Computed values

Crystal	Space group	System	Method	Remark	Surface energy [J/m²]
Sr4Cu2Al3(1 1 0) slab	C2/m	d_slab = 7.8 Å	HSEsol	doubtful: it includes the strain energy of another functional's geometry	0.7